Computed values

crystal  system  functional  remark  log10 of the desorption rate constant in s⁻¹ (200 °C)  log10 of the desorption rate constant in s⁻¹ (300 °C)  log10 of the desorption rate constant in s⁻¹ (400 °C)
Si3H8 adsorbed on Si-terminated Mo3Si(110)  -  detailed balance with unit sticking on r²SCAN+rVV10//rev-vdW-DF2  the same calculation in rev-vdW-DF2 missed its lab check on binding energies  -4.7  -0.6  2.3
CH3C(CH3)NH on the Al-terminated (110) surface of Al3Ta  -  detailed balance with unit sticking on rev-vdW-DF2  this method missed its lab check on binding energies  4.1  6.2  7.7
SiH3N(CH3)2 on the Si-terminated (111) surface of NiSi2  -  detailed balance with unit sticking on rev-vdW-DF2  this method missed its lab check on binding energies  9.1  10.6  11.6
CH3CHNCH3/NiSi(111) with mixed Ni/Si termination  -  detailed balance with unit sticking on optB88-vdW//rev-vdW-DF2  the same calculation in rev-vdW-DF2 missed its lab check on binding energies  -4.2  -0.3  2.5
Co(acac)2 adsorbed on Co/Si-terminated CoSi2(110)  acac: acetylacetonate  detailed balance with unit sticking on optB88-vdW//rev-vdW-DF2  the same calculation in rev-vdW-DF2 missed its lab check on binding energies  -12.1  -6.3  -2.3
c-CH2CH2CH2CHCH/Mo(111)  -  detailed balance with unit sticking on rev-vdW-DF2  this method missed its lab check on binding energies  -0.2  3.0  5.2
Al(CH2CHCH2)(N(CH3)2)2/CoAl(110) (Al/Co-terminated)  -  detailed balance with unit sticking on rev-vdW-DF2  this method missed its lab check on binding energies; the program warned about an electronic state  -13.6  -7.3  -2.9
HF adsorbed on Si-terminated IrSi(011) (axes b < a < c)  -  detailed balance with unit sticking on rev-vdW-DF2  this method missed its lab check on binding energies  10.9  11.3  11.6
Al(CH3CH(CH2)CH3)2Cp/Al3Sc(111) (Al/Sc termination)  -  detailed balance with unit sticking on optB88-vdW//rev-vdW-DF2  the same calculation in rev-vdW-DF2 missed its lab check on binding energies  1.9  4.9  7.0
SiBrI3 adsorbed on Si-terminated tetragonal WSi2(112)  -  detailed balance with unit sticking on optB88-vdW//rev-vdW-DF2  the same calculation in rev-vdW-DF2 missed its lab check on binding energies; an adsorbate has partly split; some starts fell apart, so it may be short-lived  -6.4  -2.5  0.2
HCOOH/Ru(10-11) adsorption system  -  detailed balance with unit sticking on rev-vdW-DF2  this method missed its lab check on binding energies  6.8  8.7  10.1
MoF3 adsorbate on the Si termination of hexagonal MoSi2(10-11)  -  detailed balance with unit sticking on optB88-vdW//rev-vdW-DF2  the same calculation in rev-vdW-DF2 missed its lab check on binding energies; the surface itself rearranges; a bond is so stretched that an adsorbate may be little more than its pieces; some starts fell apart, so it may be short-lived  -22.8  -15.8  -10.9
Zn(C2H5)F/Rh(111) adsorption system  -  detailed balance with unit sticking on rev-vdW-DF2  this method missed its lab check on binding energies; some starts fell apart, so it may be short-lived  2.7  5.0  6.5
surface-bound CH3C(CH2)CH3 on (001)-oriented, Mo/N-terminated beta-phase Mo2N  -  detailed balance with unit sticking on optB88-vdW//rev-vdW-DF2  the same calculation in rev-vdW-DF2 missed its lab check on binding energies  2.4  5.0  6.8
C6H6/W(110) adsorption system  -  detailed balance with unit sticking on r²SCAN+rVV10//rev-vdW-DF2  the same calculation in rev-vdW-DF2 missed its lab check on binding energies  -14.9  -9.3  -5.5
TaCl4 on the Si-terminated (10-12) surface of TaSi2  -  detailed balance with unit sticking on rev-vdW-DF2  this method missed its lab check on binding energies; some starts fell apart, so it may be short-lived  -8.3  -3.7  -0.5
Ir(hfac)(CO)2 adsorbed on Ir(111)  hfac: hexafluoroacetylacetonate  detailed balance with unit sticking on optB88-vdW//rev-vdW-DF2  the same calculation in rev-vdW-DF2 missed its lab check on binding energies  -10.7  -5.4  -1.7
cyclo[CH(SiI3)CHCHCHCH] adsorbed on Si-terminated C49-TiSi2(021) (axes a < c < b)  -  detailed balance with unit sticking on rev-vdW-DF2  this method missed its lab check on binding energies  5.9  8.3  10.0
cyclopentadiene adsorbed on Al/Rh-terminated RhAl(110)  -  detailed balance with unit sticking on r²SCAN+rVV10//rev-vdW-DF2  the same calculation in rev-vdW-DF2 missed its lab check on binding energies  -1.8  1.6  4.0
CH3C(CH2)NH2/NiAl(110) with mixed Al/Ni termination  -  detailed balance with unit sticking on r²SCAN+rVV10//rev-vdW-DF2  the same calculation in rev-vdW-DF2 missed its lab check on binding energies  6.9  8.6  9.7
SiH3F on the Si-terminated PtSi(011) surface (axes b < a < c)  -  detailed balance with unit sticking on r²SCAN+rVV10//rev-vdW-DF2  the same calculation in rev-vdW-DF2 missed its lab check on binding energies  12.2  12.5  12.7
AlCpI2 adsorbed on Al/Ir-terminated IrAl(110)  -  detailed balance with unit sticking on RPBE//rev-vdW-DF2  the same calculation in rev-vdW-DF2 missed its lab check on binding energies; some starts fell apart, so it may be short-lived  2.4  5.4  7.5
Al(N(CH3)2)2Cl adsorbed on Al-terminated θ-CuAl2(001)  -  detailed balance with unit sticking on r²SCAN+rVV10//rev-vdW-DF2  the same calculation in rev-vdW-DF2 missed its lab check on binding energies  -11.6  -6.2  -2.3
HCHO on the Al-terminated (100) surface of RuAl  -  detailed balance with unit sticking on RPBE//rev-vdW-DF2  the same calculation in rev-vdW-DF2 missed its lab check on binding energies  2.4  4.9  6.6
adsorbed C2H2 species on the N-terminated (10-11) facet of ε-phase TaN  -  detailed balance with unit sticking on RPBE//rev-vdW-DF2  the same calculation in rev-vdW-DF2 missed its lab check on binding energies  -13.5  -8.1  -4.4
CoCp(CO)2 adsorbed on Co/Si-terminated CoSi(100)  -  detailed balance with unit sticking on optB88-vdW//rev-vdW-DF2  the same calculation in rev-vdW-DF2 missed its lab check on binding energies  -5.3  -1.2  1.6
CH3CH2CH2CH3/Ni(111) adsorption system  -  detailed balance with unit sticking on rev-vdW-DF2  this method missed its lab check on binding energies  10.9  11.7  12.2
C6H6 adsorption on Ru/Si-terminated CsCl-type RuSi(110)  -  detailed balance with unit sticking on rev-vdW-DF2  this method missed its lab check on binding energies  9.3  10.6  11.4